r2SCAN+rVV10 run on As1 Ba7 Bi2 O2 (space group I4/mmm, tetragonal) finished: interband ε2 (0.5 eV) = 9.3, interband ε2 (0.75 eV) = 4.2, interband ε2 (1 eV) = 3.0, interband ε2 (1.25 eV) = 1.8, interband ε2 (1.5 eV) = 1.2, interband ε2 (2 eV) = 4.6
r2SCAN run on As4 O20 Zr3 (space group P-1, triclinic) finished: electrons per atom (filled shells, O 2p) = 4.7, band centre from the valence band top (filled shells, O 2p) = -2.48 eV
r2SCAN run on intermetallic Mn3Fe3Ga2 (space group Pmmm, orthorhombic) finished: shear modulus = 63.5 GPa, Young's modulus = 162 GPa, Poisson ratio = 0.28, density = 7.50 g/cm³, hydrostatic bulk modulus = 122 GPa, universal anisotropy index = 3.8
r2SCAN run on intermetallic Mg6ZnGa2 (space group Immm, orthorhombic) finished: electrons per atom (filled shells, Zn 3d) = 10, band centre from the Fermi level (filled shells, Zn 3d) = -7.44 eV, electrons per atom (filled shells, Ga 4s) = 1.7, band centre from the Fermi level (filled shells, Ga 4s) = -6.29 eV, electrons per atom (filled shells, Ga 4p) = 3.8, band centre from the Fermi level (filled shells, Ga 4p) = -1.90 eV